Calculated properties

1. Zn2Ru2CaB in P4/mmm, no. 123: HISS volume 15.8 Å³/atom
2. AuAg2K3F6 in C2/m, no. 12: PET-MAD-S 1.6 (machine-learned potential) volume 21.4 Å³/atom
3. VLuYAsO8 in I-4m2, no. 119: LDA+U electron effective mass 2.11 m_e
4. F in R-3m: SevenNet-l3i5+D3(BJ) (machine-learned potential) volume 16.4 Å³/atom
5. Ti2MoAlC2 in P3m1: HSE06 (remark: doubtful: it includes the strain energy of another functional's geometry) formation energy -0.70 eV/atom
6. NbZrHfN3 in P63mc, no. 186: HSE06 calculated band gap 0.00 eV
7. K3CsFr2Cl6 in C2/m, no. 12: r2SCAN density 3.353 g/cm³, mean distance to the nearest neighbour 3.267 Å, lattice constant a 8.122 Å, lattice constant b 14.07 Å, lattice constant c 8.331 Å, β of the conventional cell 109.0 °
8. α-Ga2O3, (10-10)-plane biaxial strain: -3.6%: GFN1-xTB (tight binding) energy relative to the unstrained cell 17.59 meV/atom, mean in-plane stress, positive in tension -7.691 GPa
9. β-ZrSi: PBEsol lowest optical phonon at the zone centre (negative if imaginary) 163.0 cm⁻¹
10. AlInSc2N4 in P4mm, no. 99: LDA formation energy -1.45 eV/atom
11. Mn4Fe in I4/m, at 6 GPa: PBEsol magnetic moment 1.05 μB/atom
12. Al2AgCuTa2 in C2/m, no. 12: MACE-MPA-0 (machine-learned potential) highest zone-centre vibration of the computed cell 437.4 cm⁻¹, energy of mixing from TaCuAl and TaAgAl in the Imma structure 12.02 meV/atom